Calculated properties

At the DFT-PBEsol level, a (010)-oriented surface of digold trioxide (Au₂O₃) in Fdd2, No. 43 (film thickness 9.6 Å) shows an E_vac − E_CBM of 6.3 eV. At the DFT-PBEsol level, substitutional Co on the Si site (site 3 of 5) in SnSi₅ (tin silicide) in P3m1, No. 156 (substituted fraction x = 1/20) shows a cell parameter a of 3.943 Å, a lattice constant c of 9.631 Å, a mean dopant-site bond length (CN = 4) of 2.184 Å and a per-atom volume change ΔV/V0 of -2.572 %. At the hybrid DFT (HSE06) level, Pt substituting for Fe in H2PbFe2As2O10 in C2/m (25% Pt) (remark: not the ground state) shows a calculated HOMO-LUMO energy gap ΔEHL of 0.000 eV, a total magnetic moment per cell of 14 μB and a largest on-site spin moment of 3.987 μB. According to DFT-PBEsol, WTiO₄ (tungsten titanium oxide) in I-4m2, No. 119 has an E_f of -2.5 eV/atom. At the DFT-PBEsol level, HgZn₂O₃ (mercury zinc oxide) in Cm, No. 8 shows an E_f of -1.0 eV/atom. According to HSE06+D3(BJ), the HgZnSeTe (11-20) surface in P3m1, No. 156 (film thickness 4.3 Å) has a calculated minimum direct energy gap of 2.781 eV. At the HSEsol level, the ordered AlP₀.₅As₀.₅ (100) surface in Pmn2₁, No. 31 (film thickness 5.9 Å) shows a calculated electronic band gap of 0.9 eV. At the DFT-PBE level, a (010)-oriented surface of InGa₃AlAs₅ (indium gallium aluminum arsenide) in Cm, No. 8 (film thickness 4.1 Å) shows an E_vac − E_CBM of 3.6 eV. At the SevenNet-l3i5 (machine-learned potential) level, a (100)-oriented surface of löllingite (iron diarsenide) (film thickness 13.1 Å) shows a surface energy of 1.5 J/m2. At the DFT-PBEsol level, Ca₃CoTiO₆ (calcium cobalt titanium oxide) in R-3c, No. 167 shows a largest on-site spin moment of 2.458 μB. According to r2SCAN+D4, rock-salt InSb in Fm-3m (remark: doubtful) has an average DOS within approximately ±0.4 eV of the Fermi level of 0.536 states/eV per atom. At the DFT-PBE level, a 2D sheet of La₂O₂Bi₂SeS₃ (remark: doubtful) shows an E_vac − E_CBM of 4.6 eV. At the DFT-PBEsol level, the CsTlP₂S₆ (100) surface in Imm2, No. 44 (film thickness 10.6 Å) shows an avg. NN distance rNN of 2.284 Å, a separation of the film's two opposite outermost atomic planes of 10.24 Å and a shortest interatomic distance of 1.967 Å. According to DFT-PBE, a film, in (11-20) orientation, of molybdenum phosphide (MoP) (about 10 Å thick, with nitrogen in place of the outermost phosphorus) has an avg. NN distance rNN of 2.265 Å, a thickness d from the bottommost to the topmost atom of 7.448 Å and a distance from a substituted site to the nearest host atom in the film of 1.974 Å. According to HSE06@PBE, the (010) surface of InGaAlN3 in Cm (8.1 Å film) has a calculated electronic band gap of 2.3 eV. At the PBE0@PBE level, a 2D sheet of ordered PbTe₀.₅Se₀.₅ shows a calculated electronic band gap of 1.9 eV. According to DFT-PBE, the (101) surface of AuTl2 in I4/mcm (11.4 Å film) has a surface energy of 0.3 J/m2. According to DFT-PBEsol, a neutral O self-interstitial in trirutile magnesium antimonate (vs. pure elements, 36 atoms/cell) has a formation enthalpy of 2.1 eV. According to PBE+D3(BJ), Al2In2AsSb3 in Cmm2 has an E_f of -0.1 eV/atom. According to MACE-MPA-0 (machine-learned potential), LaYRu6B4 in P6/mmm has a Debye temperature from elastic constants of 384.5 K. According to HSE06@PBE, ordered Hf₀.₂₅Zr₀.₇₅S₂ in P-3m1, No. 164 has a calculated minimum direct energy gap of 1.730 eV. At the DFT-PBEsol level, substitutional Mo on the Cr site in C15 NbCr₂ in Fd-3m, No. 227 (substituted fraction x = 1/16) (remark: doubtful) shows an average DOS within approximately ±0.4 eV of the Fermi level of 1.027 states/eV per atom. According to DFT (r2SCAN), the ordered CdSe₀.₅Te₀.₅ (100) surface in P4/nmm, No. 129 (film thickness 4.2 Å) has an avg. NN distance rNN of 2.687 Å, a separation of the film's two opposite outermost atomic planes of 2.813 Å and a shortest interatomic distance of 2.603 Å. At the DFT (LDA) level, a 2D sheet of GeSb₂STe₃ in R3m, No. 160 (1L) shows an E_f of -0.1 eV/atom. At the hybrid DFT (HSE06) level, a neutral Te vacancy (3-fold site) in a sheet of Sb2Te3 (35-atom cell) shows a calculated HOMO-LUMO energy gap ΔEHL of 0.489 eV. According to DFT (LDA), a sheet of AlGaTeSe (remark: doubtful) has an E_vac − E_CBM of 3.5 eV. According to PET-OMat-S (machine-learned potential), SnGe2CSi8 in Cm has a V/N of 20 Å³ per atom. At the PBE+D3(BJ) level, substitutional Sn on the In site in K₂NaInP₂ (potassium sodium indium phosphide) in C2/c, No. 15 (substituted fraction x = 1/4) shows a calculated largest energy gap near the Fermi level of 0.874 eV and a calculated HOMO-LUMO energy gap ΔEHL of 0.000 eV. At the revTPSS level, CrVO4-type PVO4 in Cmcm (remark: not the ground state; doubtful: it includes the strain energy of another functional's geometry) shows an E_f of -2.2 eV/atom. At the DFT-PBE level, a neutral In monovacancy in InGaAl₂N₄ (indium gallium aluminum nitride) in P-42m, No. 111 (supercell size: 32 atoms) shows a mean radial shift ⟨Δr⟩ of the defect's first neighbours (negative if inward) of 0.046 Å and a max. displacement of host atoms of 0.049 Å. According to PET-OMAD-S+D3(BJ) (machine-learned potential), a 2D sheet of ordered PtSe₀.₂₅S₁.₇₅ in P3m1, No. 156 (1L) has an E_f of -0.3 eV/atom. According to PW91, a neutral Ga self-interstitial in ordered Ga₀.₅Al₀.₅N in P3m1, No. 156 (supercell size: 36 atoms) has a total magnetic moment per cell of 1 μB and a largest on-site spin moment of 0.244 μB.